First-principles data

diffusion of the Ir vacancy along the coincidence interface of IrAl(110) with Ta-terminated WC-type TaN(0001), periodic interface cell with 9:16 surface cells, 5.9° between the lattices, TaN strain -0.4% × -4.2%
functional: RPBE
remark: the same calculation in r2SCAN missed its lab check; an idealized interface
segregation energy of the defect from the IrAl lattice interior (negative = trapped at the boundary): 0.91 eV